Calculations on Sr/Hf co-doped rocksalt AlN with 4.17% Sr and 4.17% Hf on the cation sites (cell and ions relaxed to zero stress, single Al44Sr2Hf2N48 SQS cell) with r2SCAN+rVV10 yield an effective coordination number of N of 5.7 and a mean bond length of nitrogen atoms of 2.044 Å.

Calculations on the loss of one H atom from adsorbed BH3 to the Ir(111) surface, leaving BH2* and H*, at a boron precoverage of 21.3 atoms per nm² (surface cell area 1.03 nm²) with optB88-vdW//rev-vdW-DF2 (remark: the same calculation in rev-vdW-DF2 missed its lab check on clean surfaces' barriers; the surface itself rearranges; the layer rearranges into a higher form than its reference, and a lower one may exist; the search may have missed a lower arrangement of the layer) yield a forward barrier E_a,fwd, referenced to the adsorbed reactant of 0.32 eV, an activation barrier for the back reaction starting from separately adsorbed products of 1.22 eV and an E_a,app (from the gas-phase reactant) of -1.79 eV.